* SiO₂ (amorphous, surface OH: 4.1 nm⁻²), band of the bend of OH bonded to Si (mixed with the Si-O stretch of OH bonded to Si; the lower in wavenumber of 2 such; 2 modes per cell) at the reacting site before the step O-H* + O-HfCl3* → (O)2HfCl2* + HCl (earlier: HfCl4 binds at O-H and loses Cl as HCl), in-plane cell area of 1.5 nm²: PBEsol (remark: such values missed their lab check in r2SCAN+rVV10; one small patch, and a learned potential made the glass) mean harmonic wavenumber weighted by IR intensity 871 cm⁻¹